Computed values

InGaZnO4 in the amorphous state, Ga atom (neighbours O at 1.86, 1.90, 1.92, 1.97 and 2.19 Å; nearest metal Ga at 2.75 Å; 4.51 Å from the defect) at an O vacancy holding one H (charge 0; as H on metal; the missing O was bonded to 2 Ga and 1 Zn; nearest metals Ga at 1.7 Å, Ga at 1.8 Å, Zn at 2.0 Å, Zn at 3.8 Å and In at 3.8 Å) by r²SCAN (remark: not checked against measurements; a learned potential made the glass; it may ionize in a larger cell; this method's Ga and In couplings were 30 to 70% too small in two measured radicals; the isotropic part lacks core polarization; this form is never the stable one in HSE06) → isotropic hyperfine parameter for ⁶⁹Ga 46.0 MHz, smallest-magnitude ⁶⁹Ga A-tensor principal value 44.3 MHz, ⁶⁹Ga hyperfine principal value (intermediate in magnitude) 44.5 MHz, principal ⁶⁹Ga hyperfine coupling constant of largest magnitude 49.2 MHz
amorphous gallium-zinc oxide (1:5 Ga:Zn), Ga atom (neighbours O at 1.83, 1.85 and 1.86 Å; nearest metal Zn at 2.70 Å; 1.56 Å from the defect) with the most spin in its sphere at an O vacancy with one H 3.4 Å away (charge 0; as H on metal; the missing O was bonded to 1 Ga and 3 Zn; the metals nearest to the vacant site are Ga at 1.6 Å, Zn at 1.9 Å, Zn at 2.4 Å, Zn at 2.5 Å and Zn at 3.3 Å) by r²SCAN (remark: not checked against measurements; a learned potential made the glass; the structure isn't a minimum in HSE06; this method's Ga and In couplings were 30 to 70% too small in two measured radicals; the isotropic part lacks core polarization; this form is never the stable one in HSE06) → isotropic hyperfine parameter for ⁶⁹Ga 1217 MHz, smallest-magnitude ⁶⁹Ga A-tensor principal value 1145 MHz, ⁶⁹Ga hyperfine principal value (intermediate in magnitude) 1149 MHz, principal ⁶⁹Ga hyperfine coupling constant of largest magnitude 1358 MHz
amorphous Ga-Zn oxide (Ga:Zn = 2:1), Ga atom (neighbours O at 1.88, 1.89, 1.90, 1.99 and 2.12 Å; nearest metal Ga at 2.88 Å; 6.07 Å from the defect) at an O vacancy holding one H (charge 0; as H on metal; the missing O was bonded to 2 Ga and 2 Zn; nearest metals Zn at 1.9 Å, Ga at 2.0 Å, Zn at 2.4 Å, Ga at 2.4 Å and Zn at 3.4 Å) by HSE06 on r²SCAN geometries (remark: not checked against measurements; a learned potential made the glass; it may ionize in a larger cell; this method's Ga and In couplings were 30 to 70% too small in two measured radicals; the isotropic part lacks core polarization; this form is never the stable one in HSE06) → isotropic hyperfine parameter for ⁶⁹Ga 129 MHz, smallest-magnitude ⁶⁹Ga A-tensor principal value 126 MHz, ⁶⁹Ga hyperfine principal value (intermediate in magnitude) 126 MHz, principal ⁶⁹Ga hyperfine coupling constant of largest magnitude 135 MHz